W3MoSe3Te5 [P3m1], Pt_W defect (next to 6 Se), 1 out of 9 by r2SCAN+rVV10 -> substitutional energy 2.45 eV
Au4Sn2Bi3 [C2/m], (010) surface, 4.2 Å film by HSE06 -> N(E) within ~0.2 eV of E_F 0.451 states/eV per atom
MgTiCu4 [F-43m], Hf_Ti defect, 1 out of 4 by PBEsol -> N(E) within ~0.4 eV of E_F 0.620 states/eV per atom
Na2In2GeSe6 [Cc], Al_Ge defect, 1 out of 4 by PBEsol -> net μ_spin per cell 1 μ_B, maximum site-projected spin moment 0.206 μ_B
LaPdGa4(1 1 0) surface [Cmcm], d_slab = 12.5 Å by PBEsol -> work function Φ 3.53 eV
Ti3MoC4(11-20) surface [R-3m], d_slab = 4.6 Å by rev-vdW-DF2 (remark: doubtful: it includes the strain energy of another functional's geometry) -> γ_surf 3.78 J m⁻²
SnGe4Se4Te [R3m] by PBEsol -> lowest optical-branch frequency at the BZ center (negative for an imaginary mode) 40.89 1/cm
ordered Sn0.6Si0.4 [Imm2] by AM05 -> N(E) within ~0.4 eV of E_F 0.094 states/eV per atom
TiSiNbGe3 [C2], neutral V_Ge defect (next to 3 Ge, 3 Nb, 2 Si and 2 Ti), supercell size: 36 atoms, reference: pure elements by HSE06 (remark: doubtful: it includes the strain energy of another functional's geometry) -> E_form 1.81 eV
ZrCd(1 0 1) surface [P4/nmm], d_slab = 8.7 Å by HISS -> work function Φ 3.63 eV
KNa2CrO4 [I-42m], Sr_K defect, 1 out of 4 by PBEsol -> substitutional energy -1.49 eV
Co2PtSi2(1 0 0) surface [P4/mbm], d_slab = 16.5 Å by r2SCAN (remark: doubtful: a missing or small moment may come from starting with too little spin, or none) -> N(E) within ~0.2 eV of E_F 0.665 states/eV per atom
GaAl4AsSb4 [Imm2] by HSE06 -> unit-cell parameter a 4.297 Å, unit-cell edge length b 21.47 Å, lattice constant c 6.058 Å, density 4.394 g cm⁻³, mean nearest-neighbour distance 2.589 Å, minimum interatomic distance 2.475 Å
Hf4IrAuSi4 [P4/m] by HSE06 (remark: doubtful: it includes the strain energy of another functional's geometry) -> E_f -0.89 eV per atom
Co3RuNi2Ga6 [I4mm] by PBEsol (remark: doubtful: the cell and its end members may not have kept one structure) -> mixing enthalpy with respect to P4/mmm Co2NiGa3 and P4/mmm Ru2NiGa3 0.926 meV atom⁻¹
Zr5TiZn6 [Cmmm], neutral V_Zr defect (site 3 of 3), supercell size: 36 atoms, reference: pure elements by HSE06 (remark: doubtful: it includes the strain energy of another functional's geometry) -> E_form 2.18 eV
Pb4SnSe2Te3 [Cm] by r2SCAN -> E_f -0.51 eV per atom
PdWP2(11-20) surface [P6_3/mmc], d_slab = 8.5 Å by PBEsol -> work function Φ 4.83 eV
NbZn15Se16 [I-43m] by BEEF-vdW (remark: doubtful) -> maximum site-projected spin moment 0.750 μ_B
1T-VSe2, Mo_V defect, 1 out of 9 by PBEsol+DMFT -> largest lasting magnetic moment of any d shell in the paramagnetic regime 0.571 μ_B, largest instantaneous d-shell magnetic moment 1.948 μ_B
NiBi(1 0 0) surface [Cmcm], d_slab = 5.5 Å by PBEsol -> γ_surf 0.92 J m⁻²
Ba2Nb2O7(1 1 0) surface [C2/m], d_slab = 6.2 Å by r2SCAN+rVV10 -> electron affinity χ 1.69 eV
FePt5Zn4 [P4/mmm] by optB88-vdW -> N(E) within ~0.2 eV of E_F 0.370 states/eV per atom, electron spin polarization in an energy window around E_F -35.01 %, maximum site-projected spin moment 2.999 μ_B
ScBiS2 [C2/c] by HSE06 -> V/N 24.6 Å^3/atom